Calculated properties

Zn6SSe5 (space group No. 156), neutral zinc self-interstitial (Zn(i)), cell size N_atoms = 48 | DFT (PBEsol) | greatest distance moved by any host atom 0.270 Å